Simulation summary

hybrid DFT (HSE06) predicts that substitutional phosphorus on the oxygen site in B4 zinc monoxide (remark: this charge state isn't settled) has a distance from the P atom to its nearest neighbour, O (charge +5) of 1.58 Å, a displacement of the P atom from the lattice site (charge +5) of 1.63 Å, a distance from the P atom to its nearest neighbour, O (charge +4) of 1.57 Å, a displacement of the P atom from the lattice site (charge +4) of 2.04 Å, a distance from the P atom to its nearest neighbour, O (charge +3) of 1.65 Å and a displacement of the P atom from the lattice site (charge +3) of 1.46 Å.